the Boltzmann equation for a metal (on r2SCAN's electron-phonon coupling, with PBEsol's spin-orbit correction) run on orthorhombic HfTi₃N₄ (#65) finished: mean free path of electrons at 300 K in r2SCAN, with any correction for spin-orbit coupling = 3.2 nm, phonon-limited resistivity at 300 K in r2SCAN, with any correction for spin-orbit coupling = 23.17 μΩ cm, resistivity at 300 K of a square wire 8 nm wide in r2SCAN, with any correction for spin-orbit coupling = 27.3 μΩ cm, Drude lifetime of the electrons at 300 K in r2SCAN, with any correction for spin-orbit coupling = 4.4 fs, ratio of the highest to the lowest resistivity by direction in r2SCAN, with any correction for spin-orbit coupling = 1.11, phonon-limited resistivity at 300 K along the best direction in r2SCAN, with any correction for spin-orbit coupling = 22.32 μΩ cm